First-principles data

r²SCAN gives a neutral Ni monovacancy (V_{Ni}) in Ca3Ni2Zn2Sb4 (P-3m1) (33-atom cell) a mean radial shift ⟨Δr⟩ of the defect's first neighbours (negative if inward) of 0.013 Å and a largest displacement of a host atom of 0.041 Å.
PBEsol gives an Ag-for-Mg substitution (Ag_{Mg}) in MgYPd2 (P4/mmm) (1 in 8) a density of states N(E) averaged over approximately EF ± 0.4 eV of 0.405 states/eV per atom.
HSEsol predicts that the (110) surface of TiV5 (C2/m) (14.5 Å film) has a workfunction of 3.89 eV.
MS1 gives the (0001) face of hexagonal LaH3O3 (7.6 Å film) a specific surface energy of 0.51 J/m2.
HLE16 gives P substituting for S in Mg5SSe4 (Immm) (1 in 7) a calculated maximum gap around the Fermi energy of 1.790 eV and a calculated HOMO-LUMO energy gap ΔEHL of 0.654 eV.
r²SCAN predicts that Sc2NiAl4Ge2 (I4/mmm) has a density of states N(E) averaged over approximately EF ± 0.2 eV of 0.325 states/eV per atom.
PBEsol predicts that InAg6Ga (P4/mmm) (remark: doubtful) has an index of refraction n for 589 nm light of 0.744 and an absorption index k at 193 nm of 1.592.
LDA predicts that a 2D sheet of Ti3Se2 (I4/mmm) (2 layers) has a workfunction of 4.51 eV.